When the reaction WOCl4 → WOCl4* (between the inhibitors) at a full inhibitor layer of butanethiol (bound by BuSH → C4H9S* + ½ H2; 6.1 per nm²), less one molecule per cell, on clean W(110) (at a gas pressure of 10 Pa, in a 1.48 nm² simulation cell) is calculated with transition-state theory on optB88-vdW//r2SCAN+rVV10 (remark: not checked against measurements; a lower path may exist; from a constrained structure, not a true saddle; its electronic state is in doubt; the adsorbed precursor is ionized, so this holds only at about one per cell; the inhibitors move aside, over an unknown barrier; the reference layer relaxed to a lower form; the top may be a constrained point on the way into the layer; with estimated vibrations), the log₁₀ of the net reaction rate per surface site (s⁻¹) at 250 °C, side reactions ignored is 4.1, the log₁₀ of the net reaction rate per surface site (s⁻¹) at 400 °C, side reactions ignored is 3.4 and the log₁₀ of the net reaction rate per surface site (s⁻¹) at 550 °C, side reactions ignored is 0.5.

We ran transition-state theory on optB88-vdW//r2SCAN+rVV10 on the reaction HfCp(NMe2)3 → C11H22HfN3* + H* (by C-H scission; HfCp(NMe2)3 = (cyclopentadienyl)tris(dimethylamido)hafnium) on clean Cu(100) (at a gas pressure of 10 Pa, in a 1.01 nm² simulation cell) (remark: r2SCAN+rVV10 missed its lab check on sticking probabilities; crowded by its periodic images) and found that its log10(k_−1/s⁻¹) for the reverse step at 250 °C is 6.8 and its log10 of the reaction probability at 250 °C is -7.5.

When the reaction Ru(dmpd)* + H2 → RuH* + Hdmpd on methylated amorphous SiO2 (a model of SiOCH), with 2.8 Si-CH3 and 1.4 OH per nm², carrying the product of O-H* + Ru(dmpd)2 → O-Ru(dmpd)* + Hdmpd (1.45 nm² cell) is calculated with r2SCAN+rVV10 (remark: not checked against measurements; one patch of a glass that a learned potential made; the precursor's own reaction is doubtful; the slab may have a lower form), the energy change of reaction from isolated reactants to adsorbed products is -0.44 eV, the reaction energy including product desorption, relative to the separated reactants is 3.08 eV, the E(separated products) − E(separated reactants), with the surface annealed is 2.60 eV and the energy cost of desorbing the volatile by-product is 3.53 eV.

When the reaction [C7H8N]* + MoO2Cl2 → Cl* + [C7H8N]MoO2Cl at a full inhibitor layer of p-toluidine (bound by toluidine → C7H8N* + ½ H2; 5.6 per nm²), less one molecule per cell, on bare TiN(100) slab (surface cell area 1.78 nm²) is calculated with r2SCAN+rVV10 (remark: not checked against measurements; in the adsorbed product the ligand only bridges to the surface), the energy change of reaction from isolated reactants to adsorbed products is -1.86 eV.